the aqueous cleavage of the In-O bond of In(OH)2(H2O)-OIn(OH)2(H2O) (a cluster model of In2O3) by water (3 further explicit waters, in pure water, hydrolysis) was studied in ωB97M-V/SMD//B3LYP-D4 (remark: this method missed its lab check; the metal has fewer neighbors than in many solids, so may react far more easily than its film; the metal may hold too few waters; ωB97M-V's barriers on metals are below measured ones; forms with a further bridge, which can be much lower, were left out), where its largest free energy barrier at 25 °C measured from the reactants or any preceding minimum equals 31.7 kJ mol⁻¹ and its log10(k_Eyring/s⁻¹) per bond at 25 °C in pure water equals 7.2.
Fe in an interstitial position in GaAs (charge +1, spin 3/2, about C3v symmetry, nucleus: As with 4 Ga at 2.39 to 2.46 Å, 5.01 Å from the atom with the most spin) was studied in DD-PBE0 on HSE06 geometries (remark: the isotropic part lacks core polarization), where its isotropic hyperfine coupling to arsenic-75 equals 5.57 MHz and its axial component T of the As-75 hyperfine tensor (A∥ = a_iso + 2T) equals 1.29 MHz.
the Hf + Tl system (two neutral atoms in free space) (collision: head-on, energy: CM frame, electronic state: lowest found) was studied in scalar-relativistic Hartree-Fock (remark: not checked against measurements), where its apsis of the collision at 300 eV equals 1.020 Å, its apsis of the collision at 1000 eV equals 0.776 Å and its apsis of the collision at 3000 eV equals 0.587 Å.
Within RPBE//r²SCAN+rVV10, the removal of one surface atom as LaCl3(g) on reconstructed hydroxylated hexagonal La2O3(0001) with OH groups after adsorption of 3.3 HCl/nm² (simulation cell with a 1.20 nm² cross-section parallel to the surface) (remark: not checked against measurements; a rebuilt layer, which a real surface needn't reach; an upper bound) is found to have a lowest-energy removal cost among the sites examined, any ligands taken off the surface of 3.79 eV.
CCCCC on the Al/Co-terminated (110) surface of CoAl at an initial I coverage of 3.3 atoms nm⁻² (0.91 nm² of surface per periodic cell) was studied in rev-vdW-DF2, where its shortest interfacial C–Al bond, adsorbate C to surface Al equals 1.92 Å, its shortest interfacial C–Co bond, adsorbate C to surface Co equals 1.93 Å and its maximum C-C bond length within the adsorbate equals 1.38 Å.
The reaction Hf-O + HCl → Hf-Cl + H-O of one molecule with one Hf-O bond in amorphous Hf2Si2O5N2 (at one 2.02 Å bond picked for a low transition state, with the attacked Hf bonded to 3 O and 2 N, and the leaving O to 1 Si and 1 Hf at an angle of 104° to the bond) was studied in r²SCAN+rVV10 (remark: not checked against measurements; a learned potential made the glass; the search is unsure in glasses with a metal), where its energy of the pre-reaction complex relative to the gas-phase molecule and the bare glass equals 0.13 eV.
A pair made of C at a substitutional site and a Ge vacancy in Ge (at the measured lattice, charge -3, spin 1/2, about Cs symmetry, nucleus: Ge with 4 Ge at 2.44 to 2.48 Å, 3.55 Å from the atom with the most spin) was studied in PBEsol on HSE06 geometries, where its spin density integrated over the atom's Voronoi cell equals 0.030 electrons.
Within PW6B95-D3(BJ)//ωB97X-D3(BJ), the gas-phase oxidative addition Ru(Me-amd)2(CO) + HI → RuH(Me-amd)2I(CO) (Me-amd: N,N'-dimethylacetamidinate) (remark: the same calculation in ωB97M-V missed its lab check on activation energies) is found to have a TS enthalpy at 298 K relative to separated reactants (singlet pathway, step 2 of 2) of -58.5 kJ mol⁻¹.
Within LAK on r²SCAN geometries, a Ga atom (bonded to 4 O at 1.80 to 1.89 Å) (the lower in coupling of 2 such) in non-crystalline Ga-Zn oxide of metal composition Ga:Zn = 1:5 (quenched structure 3, no defects) (remark: such values missed their lab check; a learned potential made the glass) is found to have a ⁷¹Ga quadrupole coupling C_Q (eQV_zz/h) of -14.5 MHz.
Within optB88-vdW//rev-vdW-DF2, the splitting of adsorbed CNH into adsorbed CN and one hydrogen adatom on the silicon-terminated (210) face of HfSi (axis lengths b < c < a) (remark: not checked against measurements) is found to have a reaction energy with each species adsorbed separately of -0.01 eV.
Within r²SCAN+rVV10, the band of the Hf-O stretch of OH bonded to two Hf (mixed with the skeletal bend at Hf bonded to three Cl and two O; one mode per cell) at the reacting site after the step Hf-O-H* + HfCl4 → Hf-O-HfCl3* + HCl (earlier: HfCl4 binds at O-H and loses Cl as HCl, then H2O replaces the grafted group's Cl with OH, releasing HCl (three times)) on hydroxylated α-cristobalite SiO2(101) (single silanols, 4.9 OH/nm²) (cell covering 1.6 square nanometres) (remark: not checked against measurements; the product may have lower forms) is found to have a surface-normal component of the infrared intensity per cell of 0.6 km/mol.
Within optB88-vdW//rev-vdW-DF2, the reaction SiCl3CH3* → CH3* + SiCl3* on Si/Ti-terminated C54-TiSi2(131) (axes a < b < c) (remark: not checked against measurements) is found to have a reaction energy with each species adsorbed separately of -0.93 eV.